First-principles data

compound & symmetry & theory & result \\
\hline
In3Ga2Sn2 & C2/m & DFT-r2SCAN & formation energy 0.09 eV atom⁻¹ \\
Fe$_{3}$RuAl$_{4}$ & P4/mmm, No. 123 & DFT-r2SCAN & shear modulus 91.5 GPa; Young's modulus E 228 GPa; Poisson's ratio 0.25; mass per unit volume 6.15 g/cm³; incompressibility K 149 GPa; A^U 0.77 \\
Sr2NiZn6 & P-3m1 & DFT-r2SCAN & formation energy -0.14 eV atom⁻¹ \\
CaCrIrO$_{6}$ & P$\bar{3}$1c, No. 163 & DFT-r2SCAN & absolute local spin moment on Cr including SOC 1.57 μB; absolute local spin moment on Ir including SOC 0.81 μB \\
CdSb & Pbca & r2SCAN+rVV10 & bandgap pressure coefficient α$_{P}$ 6.1 meV/GPa; theoretical ∂E$_{g}$/∂(ln V) -0.30 eV; theoretical dE_g^dir/d ln V -1.73 eV; incompressibility K 49.4 GPa \\
LaYNi2B2N2 & P4mm & DFT-r2SCAN & number of electrons in occupied 3d states per Ni atom 8.7; normalized first moment of the occupied Ni 3d projected density of states about E$_{F}$ -2.46 eV; number of electrons in occupied 2p states per B atom 2.2; normalized first moment of the occupied B 2p projected density of states about E$_{F}$ -4.48 eV; number of electrons in occupied 2p states per N atom 3.9; normalized first moment of the occupied N 2p projected density of states about E$_{F}$ -4.51 eV \\
La$_{7}$BCl$_{12}$ & R$\bar{3}$, No. 148 & DFT-HSE06 & size of the largest magnetic moment inside any lanthanum atomic sphere 0.17 μB; size of the largest magnetic moment inside any boron atomic sphere 0.13 μB \\
Ba5IrSb2 & Pnma & r2SCAN+rVV10 & D(E$_{F}$) with spin-orbit interaction 0.20 per eV per atom \\
Zr$_{2}$TiPd$_{4}$P$_{4}$ & Pm, No. 6 & DFT-r2SCAN & real part of the dielectric function at 633 nm 6.1; imaginary part of the dielectric constant at a wavelength of 633 nm 24 \\
C$_{22}$H$_{12}$F$_{8}$N$_{6}$NiO$_{2}$ & P$\bar{1}$, No. 2 & r2SCAN+rVV10 & effective mass of electrons at an angle of 14° to [1$\bar{1}$0] 5.6 m₀; effective mass of electrons at an angle of 16° to [110] 24 m₀; electron m* at 13° relative to the a–b plane normal 41 m₀ \\
PbFePuO6 & P-31c & r2SCAN+U & principal EFG component V$_{zz}$ at the Pb site -8.47 ×10²¹ V/m²; asymmetry parameter η of the Pb EFG tensor 0.04; principal EFG component V$_{zz}$ at the Fe site 1.66 ×10²¹ V/m²; asymmetry parameter η of the Fe EFG tensor 0.08; principal EFG component V$_{zz}$ at the O site -4.67 ×10²¹ V/m²; asymmetry parameter η of the O EFG tensor 0.79 \\
ordered HfIn$_{0.5}$Al$_{0.5}$ & P4/mmm, No. 123 & DFT-r2SCAN & average interband ε₂ between 800 and 2500 nm 29 \\
calcium pyrotantalate & P2$_{1}$, No. 4 & DFT-r2SCAN & energy offset between the first and second valence bands 0.00 eV \\
Ba$_{4}$ZrAs$_{4}$ & P4$_{2}$/nmc, No. 137 & r2SCAN+rVV10 & mean Ba Bader volume 30.5 Å^3; mean Zr Bader volume 16.1 Å^3; mean As Bader volume 44.6 Å^3 \\
Mn$_{2}$CrTe$_{4}$ & Imma, No. 74 & r2SCAN+rVV10 & saturation magnetization 0.78 T; electron spin polarisation at ε$_{F}$ 100 % \\
Ba$_{3}$Mg$_{2}$Au$_{4}$Ga$_{2}$ & P$\bar{3}$m1, No. 164 & DFT-r2SCAN & mean Ba Bader volume 28.3 Å^3; mean Mg Bader volume 9.2 Å^3; mean Au Bader volume 39.8 Å^3; mean Ga Bader volume 23.8 Å^3 \\